Within DFT-PBEsol, the band of the antisymmetric C-H stretch of CH3 bonded to C (4 modes per cell) at the reacting site after the step O-HfCl3* + iPrOH → O-HfCl2(OiPr)* + HCl (earlier: HfCl4 binds at O-H and loses Cl as HCl) on SiO$_2$(101) (α-cristobalite, 4.9 single silanols/nm²) (in-plane cell area of 1.6 nm²) (remark: not checked against measurements; another conformer than in r2SCAN+rVV10; the product may have lower forms) is found to have an infrared intensity (per cell, field normal to the surface) of 24 km/mol.